Calculated properties

L12 MgPt<sub>3</sub>, neutral Pt vacancy, supercell size: 32 atoms, chemical potential limit: Pt-rich
functional: r2SCAN+SOC
energy of formation: 1.71 eV

Ba<sub>2</sub>LaPd<sub>4</sub>Sn<sub>3</sub> in P-4m2, No. 115, neutral Pd vacancy (site 3 of 3), 30-atom supercell, referenced to the pure elements
functional: DFT (PBEsol)
energy of formation: 1.47 eV

Hf4ZrS9Se in P3m1, neutral Hf interstitial, 60-atom cell, from the pure elements
functional: PET-OMat-S+D3(BJ) (machine-learned potential)
energy of formation: -1.60 eV

InCoSb in F-43m, neutral In vacancy, 24-atom cell, from the pure elements
functional: hybrid DFT (HSE06)
remark: doubtful: it includes the strain energy of another functional's geometry
energy of formation: 1.69 eV

Mg<sub>3</sub>Y<sub>3</sub>Au<sub>2</sub>Cu in P31m, No. 157, neutral Mg antisite on the Y site, 27-atom supercell, referenced to the pure elements
functional: DFT (PBEsol)
energy of formation: 0.73 eV

In<sub>2</sub>Ga<sub>2</sub>Se<sub>3</sub>Te in P3m1, No. 156, neutral Te vacancy (site 1 of 2), 48-atom supercell, referenced to the pure elements
functional: r2SCAN+D3(BJ)
energy of formation: 2.61 eV

La2Au3AgAl4 in P-4m2, neutral Ag-on-Au antisite (5-fold site), 30-atom cell, from the pure elements
functional: DFT (r2SCAN)
energy of formation: 1.31 eV

SrMg<sub>6</sub>Zn<sub>4</sub> in P-6m2, No. 187, neutral Mg vacancy (11-fold site), 33-atom supercell, referenced to the pure elements
functional: DFT (r2SCAN)
energy of formation: 1.33 eV

Ta3W4 in I4/mmm, neutral Ta vacancy (14-fold site), 35-atom cell, Ta-rich
functional: hybrid DFT (HSE06)
remark: doubtful: it includes the strain energy of another functional's geometry
energy of formation: 4.79 eV

Zr5Pb3P in P63/mcm, neutral P vacancy, 36-atom cell, from the pure elements
functional: DFT (PBEsol)
energy of formation: 2.61 eV

La<sub>8</sub>SiBi<sub>5</sub> in I-4, No. 82, neutral La vacancy (8-fold site), 28-atom supercell, referenced to the pure elements
functional: DFT (r2SCAN)
energy of formation: 1.76 eV

Cs<sub>2</sub>SbOF<sub>5</sub> in I4mm, No. 107, neutral F vacancy (3-fold site), 36-atom supercell, referenced to the pure elements
functional: DFT (LDA)
remark: doubtful: it includes the strain energy of another functional's geometry
energy of formation: 4.07 eV

TiCo<sub>2</sub>Ni in P4/mmm, No. 123, neutral Ni vacancy, 32-atom supercell, referenced to the pure elements
functional: DFT (r2SCAN)
remark: doubtful
energy of formation: 2.07 eV

TiNb3Co7Cu in Cm, neutral Nb vacancy (next to 9 Co, 3 Cu, 3 Nb and 1 Ti), 36-atom cell, from the pure elements
functional: hybrid DFT (HSE06)
remark: doubtful: it includes the strain energy of another functional's geometry
energy of formation: 2.61 eV

tetragonal AuBa₂F₂Te₂ in P4̄m2, neutral fluorine vacancy (site 1 of 2), 28-atom cell, from the pure elements
functional: DFT (LDA)
remark: doubtful: it includes the strain energy of another functional's geometry
energy of formation: 4.86 eV

ordered GaAs<sub>0.25</sub>Sb<sub>0.75</sub> in P-4m2, No. 115, neutral As vacancy, 32-atom supercell, referenced to the pure elements
functional: N12
remark: doubtful: it includes the strain energy of another functional's geometry
energy of formation: 3.05 eV

InGa<sub>3</sub>As<sub>3</sub>Sb in Amm2, No. 38, neutral Cu at an interstitial site, 32-atom supercell, referenced to the pure elements
functional: hybrid DFT (HSE06)
remark: doubtful: it includes the strain energy of another functional's geometry
energy of formation: 1.90 eV

Ge<sub>7</sub>Si<sub>4</sub>C in Cm, No. 8, neutral Ge antisite on the Si site (site 4 of 4), 36-atom supercell, referenced to the pure elements
functional: DFT (r2SCAN)
energy of formation: 0.00 eV

Ca<sub>3</sub>Pd<sub>2</sub> in R-3, No. 148, neutral B at an interstitial site, supercell size: 30 atoms, chemical potential limit: Pd-rich
functional: r2SCAN+D3(BJ)
remark: doubtful: it includes the strain energy of another functional's geometry
energy of formation: 1.20 eV

YScCu<sub>2</sub>O<sub>2</sub>Se<sub>2</sub> in P4mm, No. 99, neutral Se vacancy (site 1 of 2), 32-atom supercell, referenced to the pure elements
functional: PET-OMat-S (machine-learned potential)
energy of formation: 1.99 eV

GaAl7As4Sb4 in R3m, neutral As vacancy (site 1 of 4), 48-atom cell, from the pure elements
functional: PET-OMat-S (machine-learned potential)
energy of formation: 3.79 eV

ZrCuAl<sub>2</sub> in P4/mmm, No. 123, neutral Cu vacancy, 32-atom supercell, referenced to the pure elements
functional: hybrid DFT (HSE06)
remark: doubtful: it includes the strain energy of another functional's geometry
energy of formation: 1.74 eV

Mg<sub>3</sub>Ag<sub>7</sub>Ga<sub>2</sub> in I4/mmm, No. 139, neutral Mg vacancy (14-fold site), 24-atom supercell, referenced to the pure elements
functional: BLYP
remark: doubtful: it includes the strain energy of another functional's geometry
energy of formation: 0.59 eV

Ga3Al2N2P3 in Cm, neutral Ga vacancy (site 1 of 3), 30-atom cell, from the pure elements
functional: DFT (PBEsol)
energy of formation: 3.44 eV

Zr2Ti3C5 in R-3m, neutral C vacancy (site 2 of 3), 40-atom cell, from the pure elements
functional: hybrid DFT (HSE06)
remark: doubtful: it includes the strain energy of another functional's geometry
energy of formation: 0.98 eV

Al<sub>3</sub>B<sub>2</sub>As<sub>5</sub> in I-4m2, No. 119, neutral Al vacancy (site 1 of 2), 50-atom supercell, referenced to the pure elements
functional: DFT (LDA)
remark: doubtful: it includes the strain energy of another functional's geometry
energy of formation: 2.61 eV

CaPdGa<sub>2</sub>Ge in I4mm, No. 107, neutral B at an interstitial site, 25-atom supercell, referenced to the pure elements
functional: SevenNet-l3i5 (machine-learned potential)
energy of formation: 1.64 eV

BaIrRhB<sub>2</sub> in I-4m2, No. 119, neutral Ir interstitial, 25-atom supercell, referenced to the pure elements
functional: DFT (r2SCAN)
energy of formation: 0.17 eV

InAl<sub>3</sub>PAs<sub>3</sub> in Pmm2, No. 25, neutral P antisite on the In site, 32-atom supercell, referenced to the pure elements
functional: DFT (PBEsol)
energy of formation: 1.98 eV

PdTl<sub>2</sub>F<sub>5</sub> in P4/mmm, No. 123, neutral F vacancy (1-fold site), 32-atom supercell, referenced to the pure elements
functional: DFT (r2SCAN)
remark: doubtful
energy of formation: 2.96 eV

Pt4SSe3Te4 in Pm, neutral Pt-on-Te antisite (site 3 of 4), 24-atom cell, from the pure elements
functional: MACE-MPA-0 (machine-learned potential)
remark: doubtful: it includes the strain energy of another functional's geometry
energy of formation: 1.58 eV

Ga<sub>3</sub>Al<sub>5</sub>N<sub>7</sub>As in Cm, No. 8, neutral Li at an interstitial site, 32-atom supercell, referenced to the pure elements
functional: MACE-MPA-0 (machine-learned potential)
energy of formation: 0.87 eV